First-principles data

| formula | symmetry | case | theory | remark | result |
|---|---|---|---|---|---|
| 4H-silicon carbide | - | nitrogen-vacancy pair (NC–VSi), 4H polytype, charge -2, spin 1/2, on the hexagonal site of C and the quasi-cubic site of Si, about C1 symmetry, nucleus: C with 4 Si at 1.87 to 1.90 Å, 2.91 Å from the atom with the most spin | PBEsol on HSE06 geometries | - | isotropic ¹³C hyperfine coupling constant 12.8 MHz; ¹³C anisotropic hyperfine parameter b (A∥ = a + 2b) 4.05 MHz; net spin within the atom's Voronoi cell 0.038 electrons |
| monoclinic HfO2 | P21/c | interstitial C, charge -1, spin 1/2, about C1 symmetry, nucleus: C with 1 O at 1.43 Å and 3 Hf at 2.17 to 2.51 Å, part of the defect and with the most spin | DD-PBE0 on HSE06 geometries | this charge is never the stable one | isotropic ¹³C hyperfine coupling constant 40.5 MHz; ¹³C anisotropic hyperfine parameter b (A∥ = a + 2b) 56.1 MHz; net spin within the atom's Voronoi cell 0.592 electrons |
| C | Fd-3m | Cu on C's site, charge -1, spin 1, about C2v symmetry, nucleus: C with 4 C at 1.53 to 1.55 Å, 3.86 Å from the atom with the most spin, mean of 4 alike | hybrid DFT (HSE06) | - | isotropic ¹³C hyperfine coupling constant 8.27 MHz; ¹³C anisotropic hyperfine parameter b (A∥ = a + 2b) 1.12 MHz; net spin within the atom's Voronoi cell 0.016 electrons; s-orbital spin population in the atom's PAW sphere 0.002 electrons; p contribution to the site's PAW-sphere spin magnetisation 0.009 electrons |
| beta-Si3N4 | P63/m | B on Si's site next to C on N's site, charge -1, spin 1/2, on the N site with 3 Si at a mean 1.73 Å, about Cs symmetry, nucleus: C with 1 B at 1.64 Å and 2 Si at 1.82 Å, part of the defect and with the most spin | PBEsol on HSE06 geometries | - | isotropic ¹³C hyperfine coupling constant 51.6 MHz; ¹³C anisotropic hyperfine parameter b (A∥ = a + 2b) 61.2 MHz; net spin within the atom's Voronoi cell 0.677 electrons |
| α-alumina | R3̄c | interstitial carbon atom (Cᵢ), charge +3, spin 1/2, about C1 symmetry, nucleus: C with 3 O at 1.36 to 1.38 Å and 1 Al at 2.24 Å, part of the defect and with the most spin | hybrid DFT (HSE06) | a lower, rearranged state exists | isotropic ¹³C hyperfine coupling constant 597 MHz; ¹³C anisotropic hyperfine parameter b (A∥ = a + 2b) 73.1 MHz; net spin within the atom's Voronoi cell 0.650 electrons; s-orbital spin population in the atom's PAW sphere 0.088 electrons; p contribution to the site's PAW-sphere spin magnetisation 0.366 electrons |
| HfZrO4 | Pc | C on O's site next to a vacancy of O, polar orthorhombic phase, Hf and Zr in alternate (001) planes, charge +3, spin 1/2, on the O site with 1 Hf and 2 Zr at a mean 2.11 Å and the O site with 2 Hf and 1 Zr at a mean 2.11 Å, about C1 symmetry, nucleus: C with 1 O at 1.40 Å, 2 Hf at 2.19 to 2.42 Å and 1 Zr at 2.27 Å, part of the defect and with the most spin | hybrid DFT (HSE06) | - | isotropic ¹³C hyperfine coupling constant 60.3 MHz; ¹³C anisotropic hyperfine parameter b (A∥ = a + 2b) 63.4 MHz; net spin within the atom's Voronoi cell 0.658 electrons; s-orbital spin population in the atom's PAW sphere 0.020 electrons; p contribution to the site's PAW-sphere spin magnetisation 0.346 electrons |
| Si2N2O | Cmc21 | C on N's site next to interstitial H, charge -1, spin 1/2, about C1 symmetry, nucleus: C with 1 H at 1.76 Å and 3 Si at 1.77 to 1.78 Å, part of the defect, 1.76 Å from the atom with the most spin | hybrid DFT (HSE06) | this charge is never the stable one | isotropic ¹³C hyperfine coupling constant 57.2 MHz; ¹³C anisotropic hyperfine parameter b (A∥ = a + 2b) 32.5 MHz; net spin within the atom's Voronoi cell 0.354 electrons; s-orbital spin population in the atom's PAW sphere 0.014 electrons; p contribution to the site's PAW-sphere spin magnetisation 0.177 electrons |
| diamond cubic Si | Fd-3m | Ge on Si's site next to interstitial C, charge -1, spin 1/2, about Cs symmetry, nucleus: C with 3 Si at 1.76 to 1.80 Å, part of the defect, 1.76 Å from the atom with the most spin | DD-PBE0 on HSE06 geometries | rough, as it's sensitive to the k-mesh | isotropic ¹³C hyperfine coupling constant 4.63 MHz; ¹³C anisotropic hyperfine parameter b (A∥ = a + 2b) 1.66 MHz |